First-principles data

| formula | symmetry | system | theory | remark | result |
|---|---|---|---|---|---|
| the gas-phase dissociation FeI(CO)4 → FeI(CO)3 + CO | - | - | PBE0-D3(BJ)//ωB97X-D3(BJ) | not checked against measurements; a ground state's spin is unsure | bond dissociation energy at 0 K 1.15 eV |
| gas-phase dissociation BCl(NEtMe) → B(NEtMe) + Cl | - | - | ωB97M-V//ωB97X-D3(BJ) | not checked against measurements | bond dissociation energy at 0 K 3.65 eV |
| (111)-oriented TiN with O on every N site of the next growth layer and H attached to one of every three such O atoms | - | surface O atom (bonded to 3 Ti; accepting an H bond from O; 0.1 Å below the adsorbate-free surface's top heavy atom) beside reacted AlMe2(OiPr) (turned into C5H14AlO (with H from the slab, on O)), coverage 1.08 per nm² | r2SCAN on r2SCAN+rVV10 geometries | an idealized termination; other products may be lower | Bader charge of O (ground state) -1.28 e; Bader charge of O (with the core hole, counting its charge) -0.82 e |
| the gas-phase dissociation ScS → Sc + S | - | - | B2GP-PLYP-D3(BJ)//ωB97X-D3(BJ) | not checked against measurements | bond dissociation energy at 0 K 4.84 eV |
| a-InGaZnO₄ (low density, 5.53 g/cc) | - | O atom (bonded to 1 In and 3 Zn; 3.57 Å from the defect) at an O vacancy (charge +2; the missing O was bonded to 3 Ga and 1 Zn; nearest metals Ga at 2.1 Å, Zn at 2.3 Å, Ga at 2.4 Å, Ga at 2.4 Å and Ga at 3.1 Å) | r2SCAN | such values missed their lab check; a learned potential made the glass | quadrupole coupling C_Q of ¹⁷O -2.10 MHz; field-gradient asymmetry η 0.18 |
| AlSb | F-43m | Te on Sb's site | r2SCAN+rVV10 with HSE06 band edges | a charge may not be stable; spin-orbit coupling matters here, and is left out; this method missed its lab check | transition level above valence band (+1/-1) 1.71 eV; transition level below conduction band (+1/-1) 0.04 eV |
| gas-phase dissociative electron attachment e⁻ + SbH2(NMe2) → SbH2 + NMe2⁻ | - | - | CCSD(T)//ωB97X-D3(BJ) | not checked against measurements | thermochemical threshold energy at 0 K 1.56 eV |
| α-cristobalite SiO₂(101) with 4.9 × 10^14 cm⁻² single silanols, after adsorbing 2.5 × 10^14 cm⁻² HF | - | 1.63 nm² cell | rev-vdW-DF2//r2SCAN+rVV10 | - | shift of the vacuum level from the unmodified surface (against the potential deep in the slab) 0.51 eV |